Calculated properties

With PBEsol ΔSCF on r2SCAN+rVV10 geometries, we obtain for a C atom (in a molecule with no bond to the surface; bonded to 3 H and Si; one of 6 alike) of intact adsorbed SiMe3(NHSiMe3) on OH-terminated amorphous SiO$_{2}$ (4.1 OH nm⁻²) (coverage 0.69 per nm²) (remark: its lab check passed, but had no case like this; one small patch, and a learned potential made the glass; the surface is metastable, as it has a lower form) a C 1s BE (vs. E$_{vac}$ of the adsorbate-free surface, one-point calibration to experiment) of 289.38 eV.
With PBEsol ΔSCF on r2SCAN+rVV10 geometries, we obtain for a C atom (bonded to 3 H and C) of intact adsorbed Si(nPr)Cl3 on Ru(0001), with a quarter layer of O in hcp hollows (2×2) (coverage 0.99 per nm²) (remark: its lab check passed, but had no case like this; at best metastable, as a reacted form is lower) a C 1s core-level binding energy relative to E$_{F}$ (calibrated against one experimental peak) of 284.13 eV.